DFT results

At the r2SCAN level, OsCrV₄ (Cmmm) shows a crystal density of 9.53 g/cc, an E_hull (compound itself excluded from the hull) of 29 meV atom⁻¹, a cohesive energy (E_coh) of 5.32 eV atom⁻¹ and a total density of states (TDOS) at E_F of 0.46 per eV per atom.